DFT results

With transition-state theory on optB88-vdW//r2SCAN+rVV10, we obtain for the reaction O-H* + MoCl5 → O-MoCl4* + HCl at a full inhibitor layer of (dimethylamino)trimethylsilane (bound by SiMe3(NMe2) + H* → SiC3H9* + C2H7N; 2.7 per nm²), less one molecule per cell, on amorphous Al2O3 surface with an OH density of 7.2 nm⁻² (1.11 nm² cell, gas at 10 Pa) (remark: not checked against measurements; one patch of a glass that a learned potential made; the slab has a lower form; with estimated vibrations) a log10 of the site-normalized net reaction rate in s⁻¹ at 250 °C, with competing channels neglected of 4.1, a log10 of the site-normalized net reaction rate in s⁻¹ at 400 °C, with competing channels neglected of 4.1 and a log10 of the site-normalized net reaction rate in s⁻¹ at 550 °C, with competing channels neglected of 4.0.
Calculations on the reaction Ru(tmm)(CO)3 → C7H5O3Ru* + H* (by C-H scission; Ru(tmm)(CO)3 = tricarbonyl(trimethylenemethane)ruthenium) at a full inhibitor layer of butylphosphonic acid (bound by BuPO3H2 → PC4H10O3* + ½ H2; 5.7 per nm²) on bare Ru(0001) (1.57 nm² cell, gas at 10 Pa) with transition-state theory on rev-vdW-DF2//r2SCAN+rVV10 (remark: not checked against measurements; a surface atom is drawn up, over an unknown barrier; from a constrained structure, not a true saddle; its electronic state is in doubt; the final products' energy is unknown; the reference layer relaxed to a lower form; with estimated vibrations) yield a log10 of the site-normalized net reaction rate in s⁻¹ at 150 °C, with competing channels neglected of -95.6, a log10 of the site-normalized net reaction rate in s⁻¹ at 250 °C, with competing channels neglected of -77.5 and a log10 of the site-normalized net reaction rate in s⁻¹ at 350 °C, with competing channels neglected of -65.3.
With transition-state theory on optB88-vdW//r2SCAN+rVV10, we obtain for the reaction [C4H7O2]* + HfCl4 → Cl* + [C4H7O2]HfCl3 at a full inhibitor layer of butanoic acid (bound by nPrCOOH + NH2* → C4H7O2* + NH3; 4.3 per nm²) on amorphous Si3N4 with 4.3 NH2 and 4.3 NH per nm² (1.16 nm² cell, gas at 10 Pa) (remark: not checked against measurements; a higher saddle may lie on the way; an unconfirmed saddle; its edge-sharing tetrahedra may be unusually reactive; one patch of a glass that a learned potential made; the separated products may be too high; the slab has a lower form; with estimated vibrations) a log10 of the site-normalized net reaction rate in s⁻¹ at 150 °C, with competing channels neglected of -22.5, a log10 of the site-normalized net reaction rate in s⁻¹ at 250 °C, with competing channels neglected of -18.5 and a log10 of the site-normalized net reaction rate in s⁻¹ at 350 °C, with competing channels neglected of -15.8.
With transition-state theory on HSE06-D3(BJ)//r2SCAN+rVV10, we obtain for the reaction OH* + Hhfac → hfac* + H2O (Hhfac = hexafluoroacetylacetone (enol)) on methylated amorphous SiO2 (a model of SiOCH), with 2.8 Si-CH3 and 1.4 OH per nm² (1.45 nm² cell, gas at 10 Pa) (remark: r2SCAN+rVV10 missed its lab check on sticking probabilities; one patch of a glass that a learned potential made; the slab may have a lower form) a log10 of the site-normalized net reaction rate in s⁻¹ at 150 °C, with competing channels neglected of -7.8, a log10 of the site-normalized net reaction rate in s⁻¹ at 250 °C, with competing channels neglected of -6.6, a log10 of the site-normalized net reaction rate in s⁻¹ at 350 °C, with competing channels neglected of -5.8 and a log10 of the site-normalized net reaction rate in s⁻¹ at 450 °C, with competing channels neglected of -5.2.
With transition-state theory on HSE06-D3(BJ)//r2SCAN+rVV10, we obtain for the reaction O-[C3H9Si]* + Hf(NMe2)4 → O-Hf(NMe2)3* + [C3H9Si]NMe2 (Hf(NMe2)4 = tetrakis(dimethylamido)hafnium) at a full inhibitor layer of (diethylamino)trimethylsilane (bound by SiMe3(NEt2) + H* → SiC3H9* + C4H11N; 2.5 per nm²) on amorphous HfO2 surface with an OH density of 6.7 nm⁻² (1.19 nm² cell, gas at 10 Pa) (remark: not checked against measurements; an unconfirmed saddle; one patch of a glass that a learned potential made; other bonds change too; with estimated vibrations) a log10 of the site-normalized net reaction rate in s⁻¹ at 150 °C, with competing channels neglected of -20.4, a log10 of the site-normalized net reaction rate in s⁻¹ at 250 °C, with competing channels neglected of -17.9 and a log10 of the site-normalized net reaction rate in s⁻¹ at 350 °C, with competing channels neglected of -16.3.
With transition-state theory on r2SCAN+rVV10, we obtain for the reaction Hf(MeCp)2Me(OMe) → Hf(MeCp)2(OMe)* + Me* (Hf(MeCp)2Me(OMe) = methoxo(methyl)bis(methylcyclopentadienyl)hafnium) at a full inhibitor layer of butylphosphonic acid (bound by BuPO3H2 → PC4H10O3* + ½ H2; 5.4 per nm²), less one molecule per cell, on bare W(110) surface (1.48 nm² cell, gas at 10 Pa) (remark: not checked against measurements; from a constrained structure, not a true saddle; the final products' energy is unknown; the inhibitors move aside, over an unknown barrier; the reference layer relaxed to a lower form; with estimated vibrations) a log10 of the site-normalized net reaction rate in s⁻¹ at 150 °C, with competing channels neglected of -72.1, a log10 of the site-normalized net reaction rate in s⁻¹ at 250 °C, with competing channels neglected of -59.4 and a log10 of the site-normalized net reaction rate in s⁻¹ at 350 °C, with competing channels neglected of -50.6.
With transition-state theory on optB88-vdW//r2SCAN+rVV10, we obtain for the reaction Ru(tmm)(CO)3 → Ru(tmm)(CO)2* + CO* (Ru(tmm)(CO)3 = tricarbonyl(trimethylenemethane)ruthenium) at a full inhibitor layer of butylphosphonic acid (bound by BuPO3H2 → PC4H10O3* + ½ H2; 5.6 per nm²) on bare TiN(100) surface (1.78 nm² cell, gas at 10 Pa) (remark: not checked against measurements; a surface atom is drawn up, over an unknown barrier; from a constrained structure, not a true saddle; its electronic state is in doubt; the final products' energy is unknown; with estimated vibrations) a log10 of the site-normalized net reaction rate in s⁻¹ at 150 °C, with competing channels neglected of -123.3, a log10 of the site-normalized net reaction rate in s⁻¹ at 250 °C, with competing channels neglected of -100.2 and a log10 of the site-normalized net reaction rate in s⁻¹ at 350 °C, with competing channels neglected of -84.5.